Computed values

Formula & System & Method & Remark & Result \\
\hline
slab model of the tetragonal ZrO$_2$ (110) surface (P42/nmc, free-standing, 6 cation layers) & planes indexed using lattice constants 3.6, 3.6, 5.2 Å, after adsorption of 1 NH$_3$ on each face of the 26 Å² cell & one-shot HSE06 on r2SCAN+rVV10 orbitals and geometries & not checked against measurements & energy of the parent bulk crystal relative to the bulk monoclinic (P21/c) phase 96.6 meV per cation \\
slab model of the tetragonal Hf$_{0.5}$Zr$_{0.5}$O$_2$ (101) surface (P42/nmc, free-standing, 5 cation layers) & 4 HF adsorbed on each side of the slab per 45 Å² cell, Hf and Zr on alternating planes, indexed to a 3.6 × 3.6 × 5.2 Å bulk cell & PBEsol on r2SCAN+rVV10 geometries & not checked against measurements & energy of the parent bulk crystal relative to the bulk monoclinic (P21/c) phase 106.6 meV per cation \\
free-standing (001) slab of polar orthorhombic (Pca21) HfO$_2$ with 6 cation layers & polar direction [001], 1×2 periodicity, adsorbed F⁻ (positive face) and F substituting for lattice O (negative face), each at 1 per 52 Å² cell & r2SCAN+rVV10 & not checked against measurements & energy of the parent bulk crystal relative to the bulk monoclinic (P21/c) phase 44.8 meV per cation; vacuum level offset ΔE$_{vac}$ (positive polar face minus negative polar face) -0.25 eV \\